| Compound | Case | Method | Result |
|---|---|---|---|
| the gas-phase protolysis TaCl4F + HF → TaCl3F2 + HCl | - | ωB97X-D3(BJ) | Ta-Cl distance (reacting bond in the first reactant) 2.27 Å; Ta-Cl Mayer bond order (reacting bond in the first reactant) 1.21; Hirshfeld charge on the Ta in the first reactant 0.67 e; H-F distance (reacting bond in the second reactant) 0.93 Å; H-F Mayer bond order (reacting bond in the second reactant) 0.97 |
| activated complex in the gas-phase protolytic reaction between TaCl₅ and CH₃CH₂OH that yields Ta(CH₃CH₂O)Cl₄ and HCl | singlet path | ωB97X-D3(BJ) | Ta-Cl distance (breaking bond) 2.70 Å; Ta-Cl Mayer bond order (breaking bond) 0.46; H-O distance (breaking bond) 1.39 Å; H-O Mayer bond order (breaking bond) 0.24; Ta-O distance (forming bond) 1.98 Å; Ta-O Mayer bond order (forming bond) 0.83 |